Calculated properties

1. Y2Hf2RuIr3 (I4mm): DFT (r2SCAN) ρ 13.56 g cm⁻³, mean nearest-neighbour distance 2.834 Å, a-axis length 4.583 Å, unit-cell edge length c 14.14 Å, mean separation ⟨d⟩ between iridium and its 13 closest neighbors 3.027 Å, mean separation ⟨d⟩ between ruthenium and its 13 closest neighbors 3.016 Å